Calculated properties

GaInZnO4 in R3m, Co_Zn center, ordered model, q = +1, spin moment 4 μB, without phonon-carrier scattering, n_def = 1×10²⁰ cm⁻³
functional: r²SCAN + T-matrix and Boltzmann transport
remark: this method missed its lab check on dopants that give free carriers; leaves out scattering by the defect's spin or reorientation; the change in the bonds probably reaches beyond the atoms calculated; the real, disordered material conducts heat much less well
mode-averaged phonon scattering rate at 0.5 THz due solely to defect-induced mass disorder: 5.2e-05 ns⁻¹
mode-averaged phonon scattering rate at 1 THz due solely to defect-induced mass disorder: 0.00092 ns⁻¹
mode-averaged phonon scattering rate at 1.5 THz due solely to defect-induced mass disorder: 0.0056 ns⁻¹
mode-averaged phonon scattering rate at 2 THz due solely to defect-induced mass disorder: 0.022 ns⁻¹
mode-averaged phonon scattering rate at 3 THz due solely to defect-induced mass disorder: 0.29 ns⁻¹
mode-averaged phonon scattering rate at 4 THz due solely to defect-induced mass disorder: 1.2 ns⁻¹